Computed values

At the SevenNet-l3i5 (machine-learned potential) level, Zr4CoPd in P4/mmm shows an enthalpy of formation of -0.34 eV atom⁻¹.

At the r²SCAN level, Ba2Ga3Si in P6/mmm (-3% biaxial strain in the (11-20) plane) shows a cell length c of 4.977 angstrom, a mass per unit volume of 5.349 g/cm3, a mean nearest-neighbor separation of 2.785 angstrom, a minimum first-shell coordination distance d_min of Ba of 3.463 angstrom, a largest Ba–ligand distance in the first coordination shell of 3.553 angstrom and a lattice strain Δd/d0 of the (11-20) planes of 1.238 %.

According to PBEsol, K2Li2SnTe4 in Fmm2 (+3.6% biaxial strain in the (001) plane) (remark: doubtful) has a direction-averaged optical dielectric constant of 6.644 and a mean long-wavelength refractive index of 2.578.

According to HSE06+D3, CaClI in C2/m has a minimum optical phonon frequency ω_min at the Γ point (imaginary modes negative) of 43.70 1/cm.